First-principles data

At the HSE06 with spin–orbit coupling level, an AlSb0.3125As0.6875/AlAs heterostructure grown on AlSb0.3125As0.6875(001) shows an electron barrier from the first layer into the second of -0.192 eV, a hole barrier from the first layer into the second of 0.334 eV, a theoretical first layer's gap of 1.60 eV and a theoretical second layer's gap of 1.74 eV.
At the r²SCAN+rVV10 level, RuO2(101) (P4_2/mnm)/CoPt(101) (P4/mmm) shows a work of separation of 2.70 J/m², a shortest distance across of 1.84 Å and a contact potential of 0.190 eV.
At the r²SCAN+rVV10 with HSE06 band edges level, SrS2(001) (I4/mcm) grown on NaBr(100) (Fm-3m), fit 2 shows a valence offset (film less substrate) of 0.432 eV and a conduction offset (film less substrate) of -2.53 eV.
At the r²SCAN+rVV10 with HSE06 band edges level, In2Si2O7(110) (C2/m) grown on Ar(111) (Fm-3m) shows a valence offset (film less substrate) of 2.32 eV and a conduction offset (film less substrate) of -3.31 eV.